Simulation summary

Crystal & Space group & Case & Functional & Remark & Result \\
\hline
amorphous mixed oxide of indium, gallium and zinc in the atomic proportions 10:1:1 & - & In atom (with a share of the trapped electrons; neighbours O at 2.09, 2.20, 2.31 and 2.32 Å; nearest metal In at 2.89 Å; 2.71 Å from the defect) at interstitial H (charge -1; as a hydroxyl; nearest metals Ga at 2.5 Å, In at 2.7 Å, In at 2.9 Å, In at 2.9 Å and In at 2.9 Å) & HSE06 on r²SCAN geometries & such values missed their lab check, which had only other elements; a learned potential made the glass; metals trap two of the electrons, and in HSE06 such forms are almost never as stable as charge +1 & ¹¹⁵In NMR quadrupolar coupling parameter C_Q -406 MHz; asymmetry parameter η of the electric field gradient tensor 0.19 \\
t-HfO$_2$ & - & Li-for-Hf substitution (Li$_\text{Hf}$) & DFT (r2SCAN) & - & Bader charge of the Li atom in charge state +2 0.91 e; Bader charge of the Li atom in charge state +1 0.91 e; Bader charge of the Li atom in charge state -1 0.91 e; Bader charge of the Li atom in charge state -3 0.92 e \\
B interstitial in a-Ta$_{50}$N$_{32}$O$_{18}$ & - & relaxed from the largest voids, mean over sites & DFT (r2SCAN) & a learned potential made the glass & Bader charge of B at its equilibrium site 0.59 e; B Bader volume at the local minimum 7.5 Å3; local moment on the B atom at its resting site 0 μ_B; separation of the boron atom from its closest neighbor in the relaxed state 1.55 Å \\
Si$_2$Cl$_6$* → SiCl$_2$SiCl$_3$* + Cl* elementary reaction on Si-terminated CoSi$_2$ ((111) facet) with 2.7 ethylcyclopentadienyl groups per nm² preadsorbed & - & 1.49 nm² cell & RPBE//rev-vdW-DF2 & the barrier may be too high, as the path starts above the reactants' lowest state; the layer rearranges into a higher form than its reference, and a lower one may exist; the barrier may be too low, as DFT didn't follow the whole path & apparent activation barrier, referenced to the gas-phase reactant 3.08 eV \\
reaction Ru(C6H6)(chd)* → Ru(cyclo[CCHCHCHCHCH])(chd)* + H* on Al/Ru-terminated RuAl(110) & - & chd: 1,3-cyclohexadiene & harmonic transition-state theory on optB88-vdW//rev-vdW-DF2 & the same calculation in rev-vdW-DF2 missed its lab check on barriers & log10 k$_f$(200 °C) in s⁻¹ 11.3; log10 k$_f$(300 °C) in s⁻¹ 11.5; log10 k$_f$(400 °C) in s⁻¹ 11.6; log₁₀ of the surface reaction probability per collision from the gas phase at 300 °C 0.0 \\
hydroxylated β-Ga$_2$O$_3$(010) at a terminal OH coverage of 5.8 nm⁻² and a bridging OH coverage of 5.8 nm⁻² & - & surface Ga atom (bonded to 4 O, and to F of the adsorbate; 1.8 Å below the adsorbate-free surface's top heavy atom) beside intact adsorbed MoF6, coverage 0.73 per nm² & r²SCAN on r²SCAN+rVV10 geometries & at best metastable, as a reacted form is lower; a bond of the surface opens & ground-state Bader charge of Ga 1.99 e; Ga Bader charge (core-hole state, incl. hole charge) 2.40 e \\
h-BN & P63/mmc & C on N's site next to Mg on B's site, at the measured lattice, charge +1, spin 1/2, about Cs symmetry, nucleus: N with 3 B at 1.44 to 1.45 Å, 2.45 Å from the atom with the most spin, mean of 2 alike, the lower in isotropic coupling's size of 2 such & r²SCAN on HSE06 geometries & in a test radical the isotropic part was over 25% off the all-electron value & isotropic hyperfine parameter A$_{iso}$ of ¹⁴N 6.57 MHz; ¹⁴N dipolar HFCC A$_{dip}$ (A∥ = A$_{iso}$ + 2A_dip) 2.02 MHz \\
hexagonal GaN & P6$_3$mc & Sn_Ga at the perfect basal screw dislocation, Burgers vector 1/3⟨11-20⟩, line along ⟨11-20⟩, core structure: shuffle set, in the middle of a six-membered ring, one defect per 12.7 Å of line & HSE06 on r²SCAN geometries & not checked against measurements & equilibrium charge state q at the dislocation core for E$_F$ = E$_{VBM}$ + E$_g$/2 1 e; thermodynamically stable defect charge state in bulk, midgap Fermi level 1 e \\
adsorbed Ru monomer on a pseudomorphic Ag double layer on Pt(111) & - & - & DFT-PBEsol & the added element's arrangement is assumed & nearest Ag neighbor distance in the transition-state geometry of the most favorable hop 2.59 Å; saddle-point height over the outermost atom of the clean surface, lowest-energy hopping path 1.98 Å; Bader charge at the transition state of the lowest-barrier hop 0.14 e; magnitude of the adatom's Hirshfeld spin moment at the transition state of the lowest-barrier hop 2.51 μ_B \\
the gas-phase addition Ta((CH3)3CN)(N(CH3)2)3 + SiH2Cl2 → Ta(SiH2ClNC(CH3)3)(N(CH3)2)3Cl & - & - & r²SCAN-D4//ωB97X-D3(BJ) & not checked against measurements & enthalpy of the singlet transition state for step 2 of 2 relative to the separated reactants at 298 K -5.9 kJ mol⁻¹ \\
the reaction CH2NH2* → CHNH2* + H* on Al/Cu-terminated η2-CuAl(001) (axes b < c < a) & - & - & harmonic transition-state theory on r²SCAN+rVV10//rev-vdW-DF2 & the same calculation in rev-vdW-DF2 missed its lab check on barriers; a much lower path may exist & log10 k$_f$(200 °C) in s⁻¹ -4.3; log10 k$_f$(300 °C) in s⁻¹ -1.1; log10 k$_f$(400 °C) in s⁻¹ 1.2; log₁₀(k_−1/s⁻¹), reverse step, per site with θ = 1 for each reacting adsorbate, T = 300 °C 6.8 \\
corundum (Al$_2$O$_3$) & - & vacancy-N pair (Va$_\text{O}$–N$_\text{O}$), net spin 1 μB at charge 0 and 0 μB at charge -1 & hybrid DFT (HSE06) & - & ε(0/−1) − E$_v$ 4.65 eV; E$_c$ − ε(0/−1) 3.46 eV \\
one V atom on free-standing monolayer 1T-PtSe2 with one Pt vacancy & - & at the transition state for passing through & r²SCAN+rVV10 & the top is a crossing of two electronic states & sheet deformation energy 1.31 eV \\
the reaction CH3CH(CH3)OH* → CH3C(CH3)OH* + H* on Ir(111) precovered with 1.9 (EtCp) per nm² & - & 1.61 nm² cell & harmonic transition-state theory on rev-vdW-DF2 & this method missed its lab check on clean surfaces' barriers; may be too fast, as any rise to the separated fragments isn't counted & log10 k$_f$(200 °C) in s⁻¹ 5.7; log10 k$_f$(300 °C) in s⁻¹ 6.9; log10 k$_f$(400 °C) in s⁻¹ 7.8 \\
wurtzite AlN(0001) thin-film capacitor with its top and bottom Cr(001) electrodes shorted together & - & 8 cation planes thick, bcc Cr strained to fit the film, abrupt single-domain model, planes counted from the interface that the polarization points away from & r²SCAN+rVV10 & not checked against measurements & PDOS of cation plane 1 at the Fermi level 0.012 per eV per cation; PDOS of cation plane 2 at the Fermi level 0.00082 per eV per cation; PDOS of cation plane 3 at the Fermi level 9.7e-05 per eV per cation; PDOS of cation plane 4 at the Fermi level 1.6e-05 per eV per cation; PDOS of cation plane 5 at the Fermi level 5.3e-05 per eV per cation; PDOS of cation plane 6 at the Fermi level 0.00050 per eV per cation \\
amorphous In-Ga-Zn oxide (In:Ga:Zn = 3:1:1) & - & In atom (bonded to 6 O at 2.12 to 2.30 Å), defect-free, quenched sample 8 & r²SCAN with semicore states & such values missed their lab check, which had only other elements; a learned potential made the glass & ¹¹⁵In NMR quadrupolar coupling parameter C_Q 251 MHz \\
amorphous In-Ga-Zn oxide (In:Ga:Zn = 1:3:6) & - & Zn atom (neighbours O at 1.97, 1.98, 2.07, 2.23 and 2.29 Å; nearest metal Zn at 2.88 Å; 2.5 Å from the defect) at interstitial H (charge +1; as a hydroxyl; nearest metals Zn at 2.3 Å, Zn at 2.4 Å, Zn at 2.5 Å, Ga at 2.8 Å and Zn at 2.8 Å) & LAK ΔSCF on r²SCAN geometries & not checked against measurements; a learned potential made the glass; without the cell's charged background, about 0.2 eV higher per unit of positive charge & Zn 2p core-level binding energy shift relative to the Zn average in the defect-free film 0.48 eV \\
low-density a-InGaZnO$_4$ (ρ = 5.53 g/cm³) & - & Zn atom (bonded to 5 O; 3.35 Å from the defect) at an O vacancy with one H 2.2 Å away (charge -1; as H on metal; the missing O was bonded to 2 In and 1 Ga; the metals nearest to the vacant site are In at 1.4 Å, In at 1.9 Å, Ga at 2.9 Å, Zn at 3.0 Å and Ga at 3.1 Å) & DFT (r2SCAN) & not checked against measurements; a learned potential made the glass; it may ionize in a larger cell; metals trap two of the electrons, and in HSE06 such forms are almost never as stable as charge +1; without the cell's charged background, about 0.2 eV higher per unit of positive charge; with the core hole its sign may differ & Zn 1s XPS binding energy shift (initial-state approximation) referenced to the mean of all Zn sites in the defect-free film -0.31 eV; change in the atom's initial-state Zn 1s binding energy on introducing the defect -0.25 eV \\
SiH$_3$F on Si-terminated HfSi(210) (b < c < a setting) & - & - & r²SCAN+rVV10//rev-vdW-DF2 & the same calculation in rev-vdW-DF2 missed its lab check & adsorption energy ΔE$_{ads}$ (exothermic negative) -1.54 eV; ΔE$_f$ (vs. HF(g), SiH$_4$(g), H$_2$(g)) -2.70 eV \\
gaseous VEt3(OH)⁻ & - & triplet, anion of: triethyl(hydroxo)vanadium & ωB97X-D3(BJ) & - & r(V-C) (center to ligand) 2.112 Å; d(V–O) 1.889 Å; smallest C–V–C bond angle 105 °; largest carbon–vanadium–carbon bond angle 108 °; smallest ∠(C–V–O) 109 °; widest C–V–O angle 115 ° \\
alpha-quartz SiO$_2$ & - & vacancy-Sn pair (Va$_\text{Si}$–Sn$_\text{Si}$), net spin 0 μB at charge 0 and 1 μB at charge -1 & DFT (r2SCAN) & a lower electronic state was found; the same atoms are lower as another defect; the carrier changes its orbital on the way; one vibration describes it poorly; such barriers missed their lab check, and real ones can be far lower & Marcus barrier for conduction-band electron capture by the 0 charge state 0.53 eV; classical barrier for hole capture at charge state -1 (configuration-coordinate diagram) 0.03 eV; Marcus barrier height for hole trapping at the defect with charge -1 0.02 eV \\
amorphous mixed oxide of indium, gallium and zinc in the atomic proportions 3:2:1 & - & Ga atom (bonded to 5 O; 3.21 Å from the defect) at an O vacancy holding one H (charge -1; as H on metal; the missing O was bonded to 2 In and 2 Ga; nearest metals Ga at 1.6 Å, Ga at 1.7 Å, In at 2.5 Å, In at 2.9 Å and In at 3.5 Å) & HSE06 on r²SCAN geometries & such values missed their lab check; a learned potential made the glass; metals trap two of the electrons, and in HSE06 such forms are almost never as stable as charge +1; includes a lasting rearrangement of the glass & ⁷¹Ga C_Q 6.2 MHz \\
wurtzite AlN & P6$_3$mc & Co-for-Al substitution (Co$_\text{Al}$), charge +1, spin 5/2, about C3v symmetry, nucleus: N with 1 Co at 1.90 Å and 3 Al at 1.92 Å, 1.9 Å from the atom with the most spin, mean of 4 alike & hybrid DFT (HSE06) & - & principal component of A(¹⁴N) with the smallest absolute value 3.99 MHz; intermediate-magnitude principal value of the ¹⁴N hyperfine tensor 4.05 MHz; ¹⁴N HFC tensor principal value of greatest magnitude 9.90 MHz; core contribution to A$_{iso}$(¹⁴N) -3.86 MHz \\
a free-standing (001) film of 6 cation layers cut from polar orthorhombic (Pca21) ZrO2 & - & polar axis c, 1×2 cell, with 2 × (OH⁻ added on the positive face and H⁺ added on the negative face), doped with 1 Mg for Zr and 1 O vacancy per 53 Å² cell, dopants in the middle layers & r²SCAN+rVV10 & not checked against measurements; the doped film is only metastable; sensitive to the arrangement of H; the k-mesh can miss a band edge & ionisation potential at the positive polar surface 6.61 eV; ionization potential (IP) of the negative polar face 7.08 eV; electron affinity (positive polarization face) 2.57 eV; P− surface electron affinity 3.05 eV; calculated bandgap (counting any surface states) 4.03 eV \\
amorphous gallium-zinc oxide (5:1 Ga:Zn) & - & O atom (bonded to 4 Ga at 1.87 to 2.11 Å), defect-free, quenched sample 5 & LAK on r²SCAN geometries & such values missed their lab check; a learned potential made the glass & NQCC C_Q for ¹⁷O 2.53 MHz \\
gas-phase dissociation MnCp(C2H4)(CO)2 → Mn(C2H4)(CO)2 + Cp & - & - & ωB97M-V//ωB97X-D3(BJ) & not checked against measurements; the double hybrid and the other functionals disagree & BDE at 0 K 3.68 eV \\
4H-SiC & - & Mg-B pair (Mg$_\text{Si}$–B$_\text{C}$), on the quasi-cubic site of C and the quasi-cubic site of Si, net spin 2 μB at charge +1 and 1 μB at charge 0, in a metastable form at charge 0 & hybrid DFT (HSE06) & one charge is never the lowest (negative U); from an extrapolated curve; such barriers missed their lab check, and real ones can be far lower & classical activation energy for electron capture at charge +1, from the CC diagram 0.16 eV \\
amorphous Si$_3$N$_4$ (F: 4.3 nm⁻², NH: 4.3 nm⁻²) & - & O atom (in O2; bonded to O, and to Si of the surface) of reacted O2 (split into O (on N) and O (on Si)), coverage 0.86 per nm² & r²SCAN ΔSCF on r²SCAN+rVV10 geometries & its lab check passed, but had no case like this; one small patch, and a learned potential made the glass; the surface is metastable, as it has a lower form; other products may be lower; less sure, as electrons probably drifted into a level that the hole pulls down & binding energy E$_b$ of the oxygen 1s level with respect to the vacuum level of the surface without adsorbates (calibrated to one measured line) 536.22 eV \\
amorphous gallium-zinc oxide (1:2 Ga:Zn) & - & O atom (of a hydroxyl; neighbours Ga at 1.94 Å (which has 5 O), Ga at 2.03 Å (6 O), Zn at 2.10 Å (4 O); H at 0.973 Å; 0.97 Å from the defect) at interstitial H (charge +1; as a hydroxyl; nearest metals Ga at 2.5 Å, Zn at 2.6 Å, Zn at 2.7 Å, Ga at 2.8 Å and Zn at 3.0 Å), 1 eV broadening, energy scale calibrated to ZnO's measured peak & LAK with a full core hole on r²SCAN geometries & not checked against measurements; a learned potential made the glass; includes a lasting rearrangement of the glass & σ$_{peak}$ (O K-edge absorption, 1st of 3 peaks) 1.41 Mb; oxygen K-edge photoabsorption cross section at peak 2 of 3 0.71 Mb; O K-edge XANES intensity at the top of peak 3 of 3 (as a cross section) 0.64 Mb \\
anatase (TiO$_2$) & - & Mn-for-Ti substitution (Mn$_\text{Ti}$), charge 0, spin 3/2, about D2d symmetry, nucleus: O with 1 Mn at 1.89 Å and 2 Ti at 1.94 to 1.95 Å, 1.89 Å from the atom with the most spin, mean of 2 alike & hybrid DFT (HSE06) & - & isotropic ¹⁷O HFCC 0.11 MHz; ¹⁷O dipolar hyperfine coupling T (A∥ = a$_{iso}$ + 2T) 3.52 MHz; quadrupolar coupling constant χ of oxygen-17 3.13 MHz; η$_Q$ 0.84; net spin within the atom's Voronoi cell 0.000 electrons; p contribution to the site's PAW-sphere spin magnetisation -0.008 electrons \\
Si(100)-(2×1), with one Cl on each dimer atom & - & etch step (*Si)2(*SiCl)SiCl + H2O(g) → (*Si)2SiCl(OH) + *SiHCl (H2O breaking the Si-Si dimer bond), 1.18 nm² cell & HSE06-D3(BJ)//r²SCAN+rVV10 & r2SCAN+rVV10 missed its lab check on barriers & activation energy from the adsorbed state 1.56 eV; effective barrier (largest energy rise from an earlier to a later state along the pathway) 1.56 eV \\
hafnon (HfSiO$_4$) & - & B-Al pair (B$_\text{Si}$–Al$_\text{Si}$), charge -1, spin 1/2, about Cs symmetry, nucleus: B with 4 O at 1.45 to 1.62 Å, part of the defect, 1.62 Å from the atom with the most spin & hybrid DFT (HSE06) & in a test radical the isotropic part was over 25% off the all-electron value & smallest-magnitude principal value of the ¹¹B hyperfine tensor -7.96 MHz; principal ¹¹B hyperfine coupling constant with the second-largest absolute value -16.2 MHz; ¹¹B principal hyperfine component A$_{zz}$ (largest in magnitude) -17.0 MHz; core-polarization contribution to the ¹¹B isotropic hyperfine coupling constant 1.62 MHz \\